orthorhombic CoNi₁₀Pd (Imm2), neutral Pd_{Ni} (site 2 of 7), 36-atom supercell / r2SCAN / density of states within about 0.4 eV of the Fermi level 1.268 states/eV per atom / spin polarisation near the Fermi level -76.62 % / net spin moment of the cell 28.17 μB / largest spin moment on one atom 2.056 μB
trigonal B₃InN₄ (P3m1), neutral v_{N} (site 1 of 4), 32-atom supercell / PBEsol / density of states within about 0.4 eV of the Fermi level 0.113 states/eV per atom
rhombohedral Al₂C₃V₅ (R-3m), neutral Cᵢ, 40-atom supercell / PBEsol / density of states within about 0.4 eV of the Fermi level 0.530 states/eV per atom
orthorhombic CoHfSi (Pnma), Cd_{Hf}, 1-in-8 replacement / r2SCAN / density of states within about 0.4 eV of the Fermi level 0.637 states/eV per atom
tetragonal AuGa₆Y (P4/mmm), neutral Cᵢ, 32-atom supercell / r2SCAN+SOC / density of states within about 0.4 eV of the Fermi level 0.312 states/eV per atom
monoclinic InLa₂NSr (P2/m), Ga_{In}, 1-in-6 replacement / HSE06 / density of states within about 0.4 eV of the Fermi level 0.386 states/eV per atom
L12 GeNi₃ / MS-PBEl / density of states within about 0.4 eV of the Fermi level 0.633 states/eV per atom
orthorhombic Al₄Cu₃La₂Pd (C222), Ag_{Cu} (4-fold site), 1-in-9 replacement / vdW-DF-cx / density of states within about 0.4 eV of the Fermi level 0.656 states/eV per atom
monoclinic Al₂Sc₃Zn₉ (C2/m), Lu_{Sc} (12-fold site), 1-in-6 replacement / SOGGA / density of states within about 0.4 eV of the Fermi level 0.451 states/eV per atom
NbWS4 (R3m), Se substituting for S (site 3 of 8), 1 in 24 / r2SCAN-L / density of states within about 0.4 eV of the Fermi level 0.368 states/eV per atom
monoclinic CoPd₄ (C2/m) / PBEsol (remark: doubtful: it relaxed to a cell whose proportions differ from the given one's by over 8%) / density of states within about 0.4 eV of the Fermi level 1.326 states/eV per atom / spin polarisation near the Fermi level -30.04 % / largest spin moment on one atom 2.042 μB
Sc2PdGa3 (P63/mmc) / PBEsol / density of states within about 0.4 eV of the Fermi level 0.784 states/eV per atom
orthorhombic GdPd₂Si₂ (Fmmm) / PBEsol / density of states within about 0.4 eV of the Fermi level 0.581 states/eV per atom / spin polarisation near the Fermi level -14.83 % / shear modulus (Hill average) 58.75 GPa / Young's modulus (Hill average) 154.8 GPa / largest spin moment on one atom 7.004 μB / Poisson's ratio (Hill average) 0.317
BaMg6Zn4 (P-6m2), neutral Zn vacancy (8-fold site), 33-atom cell / HSE06 / density of states within about 0.4 eV of the Fermi level 0.367 states/eV per atom
orthorhombic Si₅Sn (Cmc2₁), Ga_{Si} (site 2 of 5), 1-in-30 replacement / LDA / density of states within about 0.4 eV of the Fermi level 0.082 states/eV per atom
tetragonal Al₂Ir₃Ta (P4/mmm), neutral v_{Ta}, 24-atom supercell / MS-B86bl / density of states within about 0.4 eV of the Fermi level 0.394 states/eV per atom
tetragonal Al₂LaZn₂ (I4/mmm) / HSE06 / density of states within about 0.4 eV of the Fermi level 0.244 states/eV per atom
Hf3Ir2Cu (P2/m) / r2SCAN / density of states within about 0.4 eV of the Fermi level 0.530 states/eV per atom
hexagonal TaTe₈V₃ (P-6m2), neutral native vanadium interstitial, 36-atom supercell / rVV10 / density of states within about 0.4 eV of the Fermi level 0.693 states/eV per atom / largest spin moment on one atom 2.104 μB
tetragonal FeMg₂Rh₄Zr (P4/mmm) / PBEsol / density of states within about 0.4 eV of the Fermi level 0.383 states/eV per atom / spin polarisation near the Fermi level -8.42 % / largest spin moment on one atom 3.147 μB
orthorhombic Mn₄Sn₄Y₃ (Immm) / PBEsol / density of states within about 0.4 eV of the Fermi level 0.942 states/eV per atom / spin polarisation near the Fermi level -41.96 % / shear modulus (Hill average) 40.57 GPa / Young's modulus (Hill average) 103.2 GPa / highest zone-centre vibration of the computed cell 243.2 cm⁻¹ / largest spin moment on one atom 3.033 μB
IrBi3O7 (Cmcm), Se substituting for Bi (4-fold site), 1 in 12 / r2SCAN-L (remark: doubtful: the cell's symmetry or starting geometry may have kept it from a lower structure) / density of states within about 0.4 eV of the Fermi level 0.364 states/eV per atom
orthorhombic RuW (Pmma) / PBEsol / density of states within about 0.4 eV of the Fermi level 1.060 states/eV per atom
cubic In₂OY₆ (Fm-3m) / vdW-DF-cx / density of states within about 0.4 eV of the Fermi level 0.897 states/eV per atom
monoclinic Al₈BaCa₃ (Cm) / r2SCAN+SOC / density of states within about 0.4 eV of the Fermi level 0.475 states/eV per atom
hexagonal Co₃Ru₃W₂ (P-6m2), neutral W_{Co}, 24-atom supercell / r2SCAN / density of states within about 0.4 eV of the Fermi level 0.836 states/eV per atom
NiGe (P4/nmm), Fe substituting for Ni, 1 in 16 / rVV10 / density of states within about 0.4 eV of the Fermi level 0.309 states/eV per atom
trigonal CoPdSb₂ (P-3m1) / r2SCAN / density of states within about 0.4 eV of the Fermi level 0.569 states/eV per atom
orthorhombic Al₁₃Mg₃ (Amm2), Cd_{Mg} (next to 10 Al and 2 Mg), 1-in-6 replacement / PBEsol / density of states within about 0.4 eV of the Fermi level 0.358 states/eV per atom
Ga5AlN3As3 (P3m1), Si substituting for Ga (site 5 of 5), 1 in 15 / PBEsol / density of states within about 0.4 eV of the Fermi level 0.133 states/eV per atom
monoclinic PdPt₄Rh₃ (C2/m), Ag_{Rh} (next to 8 Pt and 4 Rh), 1-in-12 replacement / PBEsol / density of states within about 0.4 eV of the Fermi level 1.525 states/eV per atom
tetragonal Mo₂V (I4/mmm) / r2SCAN+SOC / density of states within about 0.4 eV of the Fermi level 0.546 states/eV per atom